Computed values

GGA-PBEsol gives orthorhombic Co4Ge2Si2Ta3 (Immm) an E_f of -0.55 eV/atom.
r²SCAN predicts that rhombohedral AlAs4N3Sb6 (R3m) (remark: doubtful: it includes the strain energy of another functional's geometry) has an E_f of 0.29 eV/atom.